First-principles data

compound  functional  remark  energy relative to the fluorite structure [meV/atom]
baddeleyite (zirconium(IV) oxide)  DFT (LDA)  doubtful: it includes the strain energy of another functional's geometry  -37.90
monoclinic hafnium(IV) oxide  revPBE  doubtful: it includes the strain energy of another functional's geometry  -89.75